Calculated properties

With DFT-r2SCAN, we obtain for tetragonal TiAl3 in I4/mmm, No. 139 (D0₂₂, ideal tension in [001], relaxed transverse and shear stresses) (remark: past the first instability in r2SCAN) a smallest titanium–aluminum separation at maximum stress between atoms that were neighbours at zero strain of 2.66 Å, a maximum Ti–Al bond length at peak stress (bonds as defined in the unstrained crystal) of 3.31 Å, a shortest Al–Al bond length at peak stress among bonds present in the unstrained crystal of 2.66 Å and a maximum Al-Al distance at maximum stress among pairs that are neighbors at zero strain of 3.31 Å.

Calculations on the Ti impurity in a Σ5(001) twist boundary of FCC Al (substitutional (Al replaced), solute loading 2.51 atoms per nm²) with DFT-r2SCAN yield a shortest titanium-aluminum distance of 2.76 Å and a Δδ_n (normal expansion, relative to clean GB) of -0.01 Å.